Simulation summary

| formula | case | method | lowest optical phonon at the zone centre (negative if imaginary) [cm⁻¹] |
|---|---|---|---|
| sudovikovite (PtSe₂) | ε_[11-20] = +1%, uniaxial | r²SCAN+D3(BJ) | 174.0 |